Simulation summary

ordered CGe0.5Si3.5 (Imm2, orthorhombic) by PBEsol → lowest Γ-point phonon frequency excluding acoustic modes (imaginary reported as negative) 94.23 cm-1